Computed values

1. SiO2 (amorphous, surface OH: 4.1 nm⁻²), band of the torsion of OH bonded to Si (one mode per cell) at the reacting site after the step O-H* + Si(nPr)(OMe)3 → O-Si(nPr)(OMe)2* + MeOH, in-plane cell area of 1.5 nm²: rev-vdW-DF2 (remark: not checked against measurements; one small patch, and a learned potential made the glass; the product may have lower forms; less sure, as it couples to atoms that were held) infrared intensity I_⊥ (per cell, field perpendicular to the surface plane) 0.7 km/mol
2. H-covered Si(110), band of the bend of GeH bonded to Ge and two Si (4 modes per cell) at the reacting site before the step H* + H* → H2(g) (at two bonded surface atoms (Ge-H and Ge-H)), 1.3 nm² cell: rev-vdW-DF2 (remark: not checked against measurements) infrared intensity I_⊥ (per cell, field perpendicular to the surface plane) 2.3 km/mol